DFT results

At the revM11 level, Ag2AlBiO4 in P2/m shows a calculated band gap of 6.95 eV.
At the LDA level, cubic Pd7Ta in Fm-3m, No. 225 (remark: doubtful: it includes the strain energy of another functional's geometry) shows an energy of formation of -0.26 eV per atom.
At the r²SCAN level, orthorhombic NiPtCo2 in Pmma, No. 51 (at a pressure of 4 GPa) shows a net moment of 1.21 μB per atom.
At the PBEsol level, orthorhombic Ag2CoMgCs2S4 in C222, No. 21 shows a volume of 25.2 Å³ per atom.